{"compound": "amorphous In-Ga-Zn oxide (In:Ga:Zn = 4:1:1)", "system": "O atom (neighbours In at 2.08 Å (which has 6 O), In at 2.08 Å (6 O), In at 2.13 Å (5 O)), defect-free, quenched sample 5, 1 eV broadening, energy scale calibrated to ZnO's measured peak", "method": "r2SCAN with half a core hole", "remark": "not checked against measurements; a learned potential made the glass", "oxygen K-edge photoabsorption cross section at peak 1 of 2 [Mb]": 1.08, "O K-edge absorption cross section at the 2nd of 2 peaks [Mb]": 1.03}
{"compound": "amorphous Ga2O3", "system": "O atom (neighbours Ga at 1.82 Å (which has 4 O), Ga at 1.86 Å (5 O), Ga at 2.16 Å (5 O)), defect-free, quenched sample 6, rearranged to a lower form, 1 eV broadening, energy scale calibrated to ZnO's measured peak", "method": "r2SCAN with a full core hole", "remark": "not checked against measurements; a learned potential made the glass", "oxygen K-edge photoabsorption cross section at peak 1 of 3 [Mb]": 0.97, "O K-edge absorption cross section at the 2nd of 3 peaks [Mb]": 0.78, "absolute height of the 3rd of 3 oxygen K-edge absorption peaks [Mb]": 0.35}
{"compound": "In-Zn-O in the amorphous phase (In:Zn at. ratio 2:1)", "system": "O atom (neighbours Zn at 1.97 Å (which has 4 O), Zn at 2.00 Å (4 O), In at 2.16 Å (6 O), In at 2.41 Å (5 O)), non-defective cell, melt-quench realization 5, spectrum broadened by 1 eV, photon energies calibrated using the experimental ZnO peak", "method": "LAK with a full core hole on r2SCAN geometries", "remark": "not checked against measurements; a learned potential made the glass", "oxygen K-edge photoabsorption cross section at peak 1 of 3 [Mb]": 0.80, "O K-edge absorption cross section at the 2nd of 3 peaks [Mb]": 0.96, "absolute height of the 3rd of 3 oxygen K-edge absorption peaks [Mb]": 0.34}
{"compound": "In-Zn-O in the amorphous phase (In:Zn at. ratio 5:1)", "system": "O atom (neighbours Zn at 1.93 Å (which has 4 O), Zn at 1.99 Å (4 O), In at 2.07 Å (6 O)), non-defective cell, melt-quench realization 2, spectrum broadened by 1 eV, photon energies calibrated using the experimental ZnO peak", "method": "r2SCAN with half a core hole", "remark": "not checked against measurements; a learned potential made the glass", "oxygen K-edge photoabsorption cross section at peak 1 of 5 [Mb]": 0.94, "O K-edge absorption cross section at the 2nd of 5 peaks [Mb]": 1.11, "absolute height of the 3rd of 5 oxygen K-edge absorption peaks [Mb]": 0.65, "cross section at the 4th of 5 maxima in the O K-edge XANES [Mb]": 0.50, "cross section at the 5th of 5 maxima in the O K-edge XANES [Mb]": 0.45}